Computed values

Within GGA-PBEsol, ScPtCo2 (P4/mmm) (at 10 GPa) (remark: doubtful: it relaxed to a cell whose proportions differ from the given one's by over 8%) is found to have a lowest optical phonon at the zone centre (negative if imaginary) of 148.5 cm⁻¹.
Within rVV10, HP1-SiS2 (P2_1/c) (under 2 GPa pressure) is found to have a lowest optical phonon at the zone centre (negative if imaginary) of 89.87 cm⁻¹.
ScRu2GeP (I4mm) was studied in HSE, where its lowest optical phonon at the zone centre (negative if imaginary) equals 144.4 cm⁻¹.
Within GGA-PBEsol, monoclinic BaBiO3 (C2/m) (+2% (001) biaxial strain, out-of-plane dimension fixed) is found to have a lowest optical phonon at the zone centre (negative if imaginary) of 37.12 cm⁻¹.